Calculated properties

Li adatom on a freestanding 2H-MoS2 monolayer
functional: rev-vdW-DF2
q at E_F = E_VBM + E_g/2: 1 e

Se adatom on a freestanding 2H-WS2 monolayer
functional: rev-vdW-DF2
q at E_F = E_VBM + E_g/2: 0.00 e